First-principles data

Compound & Symmetry & Case & Theory & Result \\
\hline
Ba$_2$VN$_3$ (barium vanadium nitride) & Cmce, No. 64 & - & r2SCAN & average phonon frequency of the Ba atoms 97 1/cm; average phonon frequency of the V atoms 387 1/cm; average phonon frequency of the N atoms 427 1/cm \\
SrAgTeF & P4/nmm & - & r²SCAN + SOC & n$_i$ at 900 K 1.4e+15 cm⁻³ \\
Ba$_2$V$_2$O$_7$ (barium pyrovanadate) & C2/m, No. 12 & - & r2SCAN & optical permittivity ε$_{opt}$ 3.30; ionic dielectric constant 6.20; optical index n 1.82; double refraction 0.040; electronic zero-frequency reflectivity R(0) 0.084; electronic part of the polarisability (α$_{el}$) 20.9 Å³ per formula unit \\
defect chalcopyrite zinc indium selenide & - & - & r²SCAN+rVV10 & Δa/a (%) per 1% ΔV/V 0.33; linear strain along c (%) per 1% increase in volume 0.35 \\
Au2SeS & Cm & - & HSE06 + SOC & smallest eigenvalue of the σ/τ tensor at zero doping and 300 K 9.5e-06 ×10¹⁸ per Ω m s; smallest eigenvalue of the σ/τ tensor at zero doping and 600 K 0.0084 ×10¹⁸ per Ω m s; smallest eigenvalue of the σ/τ tensor at zero doping and 900 K 0.11 ×10¹⁸ per Ω m s \\
As1 Cu1 Fe1 O6 & C2/c, No. 15 & for T = 300 K & r²SCAN+U & κ$_L$ along a 15 W/m-K; lattice thermal conductivity along [010] 14 W/m-K; lattice thermal conductivity κ$_l$ in the c direction 7.2 W/m-K \\
LiSr2SiO4F & P21/m & - & r2SCAN & heat of formation -3.27 eV/atom \\
Mg$_6$ZnCoO$_8$ (magnesium zinc cobalt oxide) & P4/mmm, No. 123 & for T = 600 K & r²SCAN+U & frequency below which phonons contribute 50% of κ$_L$ 72 1/cm; frequency below which phonons contribute 90% of κ$_L$ 347 1/cm \\